| Crystal | Symmetry | Case | Method | Strain energy per atom [meV per atom] | Mean in-plane normal stress in the tension-positive convention [GPa] |
|---|---|---|---|---|---|
| α-quartz SiO2 | P3121 | +1% biaxial strain in the (0001) plane, other dimensions held | non-SCC DFTB (tight binding) | 0.586 | 0.737 |
| half-Heusler HfNiSn | F-43m | +1.2% biaxial strain in the (001) plane | DFT (PBEsol) | 4.655 | 3.386 |